With PET-MAD-S 1.6 (machine-learned potential), we obtain for the (0001) surface of alpha-Ti (P63/mmc) (13.7 Å film) a surface formation energy of 2.20 J/m2. In experiments on Ti (P63/mmc), the mean surface energy is 1.7 J/m².
With PBE, we obtain for the (001) surface of scheelite-type PbWO4 (I41/a) (8.7 Å film) a surface formation energy of 0.27 J/m2.
With SevenNet-0 (machine-learned potential), we obtain for the (010) surface plane of monoclinic ordered Hf0.5Zr0.5O2 (No. 7) (10.1 Å thick) a surface formation energy of 1.47 J/m2.
Calculations on the (010) surface of PtPdGeSi (Pmc21) (6.2 Å film) with PBE yield a surface formation energy of 1.61 J/m2.
Calculations on the (10-10) surface of HfZr2N3 (P-3m1) (5.5 Å film) with PBEsol yield a surface formation energy of 2.86 J/m2.
Calculations on the (010) surface plane of monoclinic VNbO4 (No. 14) (7.1 Å thick) with PBEsol yield a surface formation energy of 1.05 J/m2.
With CHGNet 0.3.0 (machine-learned potential), we obtain for the (11-20) surface of Ti2CSn MAX phase (P63/mmc) (6.3 Å film) a surface formation energy of 1.44 J/m2.
Calculations on the (001) surface of rock-salt SnTe (Fm-3m) (9.4 Å film) with LDA (VWN) (remark: doubtful: it includes the strain energy of another functional's geometry) yield a surface formation energy of 0.34 J/m2.
Calculations on the (100) surface plane of monoclinic KAgSb2S4 (No. 5) (17.1 Å thick) with r2SCAN yield a surface formation energy of 0.07 J/m2.
With PBEsol, we obtain for the (010) surface of PtPdSi2 (P21/m) (5.4 Å film) (remark: doubtful: it includes the strain energy of another functional's geometry) a surface formation energy of 1.71 J/m2.
Calculations on the (010) surface plane of M'-yttrium orthotantalate (No. 13) (16.6 Å thick) with MACE-MPA-0+D3(BJ) (machine-learned potential) yield a surface formation energy of 0.93 J/m2.
Calculations on the (100) surface plane of monoclinic PtNi6 (No. 12) (14.9 Å thick) with MEAM (force field) yield a surface formation energy of 1.75 J/m2.
With PBEsol, we obtain for the (0001) surface plane of β-trigermanium tetranitride (6.2 Å thick) a surface formation energy of 2.08 J/m2.
Calculations on the (11-20) surface plane of rhombohedral Hf2PtNiSn2 (No. 160) (8.7 Å thick) with PET-OMat-S (machine-learned potential) yield a surface formation energy of 1.72 J/m2.
Calculations on the (10-10) surface of wurtzite InAs (P63mc) (14.9 Å film) with PBE (remark: doubtful: it includes the strain energy of another functional's geometry) yield a surface formation energy of 0.39 J/m2. In the lab, InAs (F-43m) shows a surface energy of 0.43 J/m² (single crystal, (110) face, indentation).
With EAM (force field), we obtain for the (111) surface plane of Cu3Au-type AuAg3 (9.4 Å thick) a surface formation energy of 0.94 J/m2.
With PBE, we obtain for the (11-20) surface plane of trigonal B2NP (No. 156) (8.6 Å thick) (remark: doubtful: it includes the strain energy of another functional's geometry) a surface formation energy of -0.21 J/m2.
Calculations on the (11-20) surface plane of rhombohedral InAlAsSb (No. 160) (8.6 Å thick) with PBEsol yield a surface formation energy of 0.45 J/m2.
Calculations on the (11-20) surface plane of rhombohedral Cd2PCl (No. 160) (6.5 Å thick) with PBEsol yield a surface formation energy of 0.27 J/m2.
Calculations on the (11-20) surface plane of rhombohedral Zr2RuFeSe2 (No. 160) (8.4 Å thick) with PBE (remark: doubtful) yield a surface formation energy of 1.25 J/m2.
With PBE, we obtain for the (10-10) surface plane of trigonal La3ScIn2 (No. 164) (9.6 Å thick) a surface formation energy of 0.85 J/m2.
Calculations on the (001) surface of Na3PSe4 (P-421c) (11.2 Å film) with PBEsol (remark: doubtful: it includes the strain energy of another functional's geometry) yield a surface formation energy of 0.30 J/m2.
With PBEsol, we obtain for the (010) surface plane of orthorhombic WMoGeSi3 (No. 38) (4.6 Å thick) a surface formation energy of 2.25 J/m2.
With PBEsol, we obtain for the (010) surface plane of monoclinic InGa2Al3N6 (No. 8) (4.8 Å thick) a surface formation energy of 2.17 J/m2.
Calculations on the (11-20) surface of Ru2Ni (P-3m1) (5.3 Å film) with MACE-MPA-0 (machine-learned potential) yield a surface formation energy of 2.51 J/m2.
With r2SCAN, we obtain for the (010) surface plane of orthorhombic FeNiB2 (No. 26) (3.9 Å thick) (remark: doubtful: it includes the strain energy of another functional's geometry) a surface formation energy of 2.87 J/m2.
Calculations on the (11-20) surface plane of rhombohedral LaNi2Si (No. 166) (4.0 Å thick) with PBEsol yield a surface formation energy of 1.65 J/m2.
Calculations on the (001) surface plane of orthorhombic Sr2PdO3 (No. 71) (12.7 Å thick) with PBEsol yield a surface formation energy of 0.67 J/m2.
Calculations on the (001) surface plane of orthorhombic KNa2AuO2 (No. 58) (7.9 Å thick) with MACE-MPA-0 (machine-learned potential) yield a surface formation energy of 0.55 J/m2.
Calculations on the (10-11) surface plane of α-zirconium (9.9 Å thick) with PBE yield a surface formation energy of 1.58 J/m2. Experiment gives Zr (α (hcp), P63/mmc) a mean surface energy of 1.9 J/m².
With BLYP, we obtain for the (110) surface plane of vacancy-ordered double perovskite cesium hexabromoplatinate(IV) (3.8 Å thick) (remark: doubtful: it includes the strain energy of another functional's geometry) a surface formation energy of 0.05 J/m2.
With vdW-DF, we obtain for the (001) surface plane of clinopyroxene magnesium metagermanate (10.3 Å thick) (remark: doubtful: it includes the strain energy of another functional's geometry) a surface formation energy of 1.31 J/m2.